Simulation summary

At the r2SCAN meta-GGA level, ZrGe₂ in contact with InGaP₂ (110) shows an interfacial energy of 0.47 J m⁻².